First-principles data

We ran DFT-HSE06 on the point defect Al_In (site 1 of 2) in In2HgSe2Te2 (C2) (1 of 10 replaced) and found that its calculated largest eigenvalue gap in the neighborhood of the Fermi level is 1.347 eV and its calculated energy gap between occupied and unoccupied states is 1.347 eV.
When the point defect In_Zn (6-fold site) in VZn2O4 (Imma) (1 of 8 replaced) is calculated with PBEsol+DMFT, the long-time d-shell moment in the paramagnet (maximum over sites) is 1.132 μB and the max. instantaneous d moment is 1.685 μB.
We ran DFT-PBEsol on PbAgSm (Cmc21) and found that its lattice parameter along the a axis is 4.881 Å, its b is 8.448 Å, its unit-cell edge length c is 7.400 Å, its crystal density is 10.13 g/cm3, its mean nearest-neighbour distance is 2.977 Å and its average distance d_avg from Ag to the 10 nearest atoms is 3.207 Å.
When an isolated sheet of Mo3Ti2S10 (Cm) (2 layers thick) is calculated with rev-vdW-DF2, the average DOS within approximately ±0.2 eV of the Fermi level is 0.351 states/eV per atom.
We ran r²SCAN+D4 on the (11-20) surface of Al3Cu2 (P-3m1) (t_film = 8.2 Å) and found that its work function φ is 4.54 eV.
We ran DFT-HSE06 on SnHfGe2O8 (C2/m) and found that its lattice parameter along the a axis is 9.227 Å, its b is 6.083 Å and its unit-cell edge length c is 4.611 Å.
When As substituting for P (site 3 of 4) in InGa7P8 (Amm2) (1 in 16) is calculated with DFT-r2SCAN, the energy of substitution is 0.15 eV.
When VRh6Ga (P4/mmm) is calculated with HISS, the average DOS within approximately ±0.4 eV of the Fermi level is 0.436 states/eV per atom.
When Mn12Si3Ge (Pm-3m) is calculated with r²SCAN+rVV10 (remark: doubtful: the cell isn't fully relaxed), the average DOS within approximately ±0.4 eV of the Fermi level is 0.523 states/eV per atom, the spin polarisation of the electronic states near the Fermi level is 98.58 %, the maximum spin magnetic moment on a single atom is 3.045 μB and the energy of mixing ΔE_mix (reference states: Mn3Ge and Mn3Si, both in space group Fm-3m) is -79.73 meV atom⁻¹.
We ran DFT-PBEsol on the point defect Hg_In in InTa7 (Cmmm) (25% Hg doping) and found that its average DOS within approximately ±0.4 eV of the Fermi level is 0.818 states/eV per atom.
When a (110)-oriented slab of GaNiTa (≈12-Å-thick layer) is calculated with DFT-HSE06, the work function φ is 4.37 eV.
When the neutral point defect V_Ag in a sheet of MoAg2Br6 (36-atom supercell) is calculated with DFT-HSE06, the work function φ is 6.85 eV.